Computed values

SnVNi2 in C2/m by DFT-r2SCAN → plasma frequency 2.07 eV, rms Fermi velocity 1.97 ×10⁵ m/s, resistivity times mean free path 24.3 ×10⁻¹⁶ Ω m², lowest plasma frequency 1.41 eV, highest plasma frequency 2.54 eV, resistivity times mean free path along best axis 16.6 ×10⁻¹⁶ Ω m²
Au3Cu8Hf in R3m by DFT-r2SCAN → plasma frequency 2.93 eV, rms Fermi velocity 3.73 ×10⁵ m/s, resistivity times mean free path 23.8 ×10⁻¹⁶ Ω m², lowest plasma frequency 2.80 eV, highest plasma frequency 3.18 eV, resistivity times mean free path along best axis 20.9 ×10⁻¹⁶ Ω m²
Zn3PdRh2 in Cmmm by DFT-r2SCAN → plasma frequency 5.69 eV, rms Fermi velocity 6.56 ×10⁵ m/s, resistivity times mean free path 11.0 ×10⁻¹⁶ Ω m², lowest plasma frequency 5.46 eV, highest plasma frequency 5.81 eV, resistivity times mean free path along best axis 10.4 ×10⁻¹⁶ Ω m²
GaZn2Sc3 in P-3m1 by DFT-r2SCAN → plasma frequency 3.56 eV, rms Fermi velocity 3.41 ×10⁵ m/s, resistivity times mean free path 15.7 ×10⁻¹⁶ Ω m², lowest plasma frequency 3.52 eV, highest plasma frequency 3.58 eV, resistivity times mean free path along best axis 15.5 ×10⁻¹⁶ Ω m²
RhCoAs in P4/nmm by DFT-r2SCAN → plasma frequency 2.18 eV, rms Fermi velocity 2.07 ×10⁵ m/s, resistivity times mean free path 23.9 ×10⁻¹⁶ Ω m², lowest plasma frequency 1.82 eV, highest plasma frequency 2.76 eV, resistivity times mean free path along best axis 16.2 ×10⁻¹⁶ Ω m²
CaZrAs2 in R3m by DFT-r2SCAN → plasma frequency 2.07 eV, rms Fermi velocity 4.76 ×10⁵ m/s, resistivity times mean free path 57.1 ×10⁻¹⁶ Ω m², lowest plasma frequency 1.94 eV, highest plasma frequency 2.14 eV, resistivity times mean free path along best axis 55.3 ×10⁻¹⁶ Ω m²
Ag2RhMg3 in P-3m1 by DFT-r2SCAN → plasma frequency 5.85 eV, rms Fermi velocity 8.69 ×10⁵ m/s, resistivity times mean free path 13.0 ×10⁻¹⁶ Ω m², lowest plasma frequency 5.29 eV, highest plasma frequency 6.11 eV, resistivity times mean free path along best axis 12.1 ×10⁻¹⁶ Ω m²
Sn4Au3 in C2/m by DFT-r2SCAN → plasma frequency 6.26 eV, rms Fermi velocity 10.2 ×10⁵ m/s, resistivity times mean free path 13.8 ×10⁻¹⁶ Ω m², lowest plasma frequency 5.41 eV, highest plasma frequency 6.66 eV, resistivity times mean free path along best axis 12.2 ×10⁻¹⁶ Ω m²
La5Ag4In in P4/mmm by DFT-r2SCAN → plasma frequency 3.47 eV, rms Fermi velocity 4.38 ×10⁵ m/s, resistivity times mean free path 19.9 ×10⁻¹⁶ Ω m², lowest plasma frequency 3.04 eV, highest plasma frequency 3.66 eV, resistivity times mean free path along best axis 18.2 ×10⁻¹⁶ Ω m²
CrP4O12 in C2/c by r2SCAN+U → plasma frequency 0.42 eV, rms Fermi velocity 1.28 ×10⁵ m/s, resistivity times mean free path 395 ×10⁻¹⁶ Ω m², lowest plasma frequency 0.12 eV, highest plasma frequency 0.70 eV, resistivity times mean free path along best axis 149 ×10⁻¹⁶ Ω m²
Sr3ScZr2As6 in C2/m by r2SCAN+rVV10 → plasma frequency 2.60 eV, rms Fermi velocity 5.17 ×10⁵ m/s, resistivity times mean free path 40.1 ×10⁻¹⁶ Ω m², lowest plasma frequency 2.00 eV, highest plasma frequency 2.85 eV, resistivity times mean free path along best axis 33.2 ×10⁻¹⁶ Ω m²
PtPdTi4 in P4/mmm by DFT-r2SCAN → plasma frequency 4.74 eV, rms Fermi velocity 5.05 ×10⁵ m/s, resistivity times mean free path 11.3 ×10⁻¹⁶ Ω m², lowest plasma frequency 3.63 eV, highest plasma frequency 5.21 eV, resistivity times mean free path along best axis 9.54 ×10⁻¹⁶ Ω m²
Pt2Pd7Ca2Sr in R-3m by DFT-r2SCAN → plasma frequency 2.98 eV, rms Fermi velocity 2.77 ×10⁵ m/s, resistivity times mean free path 18.3 ×10⁻¹⁶ Ω m², lowest plasma frequency 2.79 eV, highest plasma frequency 3.06 eV, resistivity times mean free path along best axis 17.3 ×10⁻¹⁶ Ω m²
BaPt in Cmcm by DFT-r2SCAN → plasma frequency 1.12 eV, rms Fermi velocity 4.24 ×10⁵ m/s, resistivity times mean free path 183 ×10⁻¹⁶ Ω m², lowest plasma frequency 0.82 eV, highest plasma frequency 1.39 eV, resistivity times mean free path along best axis 120 ×10⁻¹⁶ Ω m²
Mo2NbTa6 in C2/m by DFT-r2SCAN → plasma frequency 5.42 eV, rms Fermi velocity 4.51 ×10⁵ m/s, resistivity times mean free path 8.09 ×10⁻¹⁶ Ω m², lowest plasma frequency 4.24 eV, highest plasma frequency 6.97 eV, resistivity times mean free path along best axis 4.91 ×10⁻¹⁶ Ω m²
GaIn2Mg in P4/mmm by DFT-r2SCAN → plasma frequency 9.07 eV, rms Fermi velocity 14.1 ×10⁵ m/s, resistivity times mean free path 8.92 ×10⁻¹⁶ Ω m², lowest plasma frequency 9.04 eV, highest plasma frequency 9.09 eV, resistivity times mean free path along best axis 8.91 ×10⁻¹⁶ Ω m²
Bi2In4Mg in Cmmm by r2SCAN+rVV10 → plasma frequency 7.12 eV, rms Fermi velocity 10.9 ×10⁵ m/s, resistivity times mean free path 11.2 ×10⁻¹⁶ Ω m², lowest plasma frequency 6.72 eV, highest plasma frequency 7.47 eV, resistivity times mean free path along best axis 10.2 ×10⁻¹⁶ Ω m²
Bi2PtRh in P-3m1 by DFT-r2SCAN → plasma frequency 6.32 eV, rms Fermi velocity 8.16 ×10⁵ m/s, resistivity times mean free path 10.4 ×10⁻¹⁶ Ω m², lowest plasma frequency 5.71 eV, highest plasma frequency 6.60 eV, resistivity times mean free path along best axis 9.68 ×10⁻¹⁶ Ω m²
Ir3RuZr4 in I4/mmm by DFT-r2SCAN → plasma frequency 4.21 eV, rms Fermi velocity 4.56 ×10⁵ m/s, resistivity times mean free path 13.5 ×10⁻¹⁶ Ω m², lowest plasma frequency 4.15 eV, highest plasma frequency 4.32 eV, resistivity times mean free path along best axis 12.4 ×10⁻¹⁶ Ω m²
MgRh2Al in Fm-3m by DFT-r2SCAN → plasma frequency 6.30 eV, rms Fermi velocity 8.82 ×10⁵ m/s, resistivity times mean free path 11.1 ×10⁻¹⁶ Ω m²
U2NaCs3Te6 in C2/m by r2SCAN+rVV10 → plasma frequency 0.36 eV, rms Fermi velocity 1.19 ×10⁵ m/s, resistivity times mean free path 486 ×10⁻¹⁶ Ω m², lowest plasma frequency 0.05 eV, highest plasma frequency 0.50 eV, resistivity times mean free path along best axis 259 ×10⁻¹⁶ Ω m²
NpAuGa in P63/mmc by DFT-r2SCAN → plasma frequency 3.42 eV, rms Fermi velocity 3.68 ×10⁵ m/s, resistivity times mean free path 16.5 ×10⁻¹⁶ Ω m², lowest plasma frequency 2.48 eV, highest plasma frequency 4.76 eV, resistivity times mean free path along best axis 8.97 ×10⁻¹⁶ Ω m²
HfCu3S4 in Amm2 by DFT-r2SCAN → plasma frequency 2.54 eV, rms Fermi velocity 2.97 ×10⁵ m/s, resistivity times mean free path 23.5 ×10⁻¹⁶ Ω m², lowest plasma frequency 2.33 eV, highest plasma frequency 2.91 eV, resistivity times mean free path along best axis 17.9 ×10⁻¹⁶ Ω m²
La2Sc2Si2C in I4/mmm by DFT-r2SCAN → plasma frequency 1.22 eV, rms Fermi velocity 4.20 ×10⁵ m/s, resistivity times mean free path 148 ×10⁻¹⁶ Ω m², lowest plasma frequency 1.00 eV, highest plasma frequency 1.32 eV, resistivity times mean free path along best axis 134 ×10⁻¹⁶ Ω m²